Compound  Symmetry  Theory  Remark  Heat of formation [eV/atom]  expt.
hexagonal HfSTe  P6̄m2, #187  HSE06  doubtful: it includes the strain energy of another functional's geometry  -1.10  -
tetragonal AuIn₃Sb₂Te₂  P4̄m2, #115  optB88-vdW  -  -0.11  -
orthorhombic Pb₇ZnTe₈  Pmmm, #47  PET-OMAD-S (machine-learned potential)  -  -0.32  -
Sb2O2S  P21/m  SCAN+rVV10  -  -0.97  -
cubic ordered Hf₀.₂₅Zr₀.₇₅N  Pm3̄m, #221  PBEsol  -  -1.92  -
TaMn  Pm-3m  RPA@r2SCAN  -  -0.26  -
chalcopyrite AgInSe2  I-42d  PBEsol  -  -0.37  formation enthalpy = -241.8 kJ/mol
monoclinic ordered HgS₀.₇₅Te₀.₁₂₅Se₀.₁₂₅  Pm, #6  LDA  doubtful: it includes the strain energy of another functional's geometry  -0.20  -
PdAuAg  I4mm  SOGGA11  -  -0.07  -
Sr2AgP  R-3m  PBEsol  -  -0.61  -
tetragonal Ba₂P  I4/mmm, #139  LDA  -  -0.86  -
trigonal GaIn₂Sb₃  P3m1, #156  PBEsol  -  -0.07  -
Cs2PtI2Br2  Pmm2  LDA  doubtful: it includes the strain energy of another functional's geometry  -1.29  -
tetragonal IrPtCu₂  P4mm, #99  HSE06  -  0.05  -
cubic HfIn₆  Fm3̄m, #225  MACE-MPA-0 (machine-learned potential)  -  -0.07  -
double perovskite Sr2AlTaO6  Fm-3m  vdW-DF-C09  -  -3.43  -
orthorhombic In₃P₂N  Imm2, #44  TM  doubtful: it includes the strain energy of another functional's geometry  -0.03  -
trigonal YZr₂N₃  P3̄m1, #164  r2SCAN  -  -1.97  -
monoclinic SrAsH  P2₁/m, #11  PBEsol+D3  -  -0.88  -
tetragonal TiVCu₂Ge₄  P4mm, #99  PET-OMAD-S (machine-learned potential)  -  -0.30  -
cubic ScTiMn₄  F4̄3m, #216  PET-OMat-S (machine-learned potential)  -  -0.23  -
tetragonal LiIn₂SbS₂  I4̄m2, #119  r2SCAN  -  -0.76  -
tetragonal ordered Zr₂.₅Ti₀.₅ZnIn₂  I4/mmm, #139  LDA  doubtful: it includes the strain energy of another functional's geometry  -0.33  -
tetragonal LaPbO₂Br  I4mm, #107  LDA  doubtful: it includes the strain energy of another functional's geometry  -2.55  -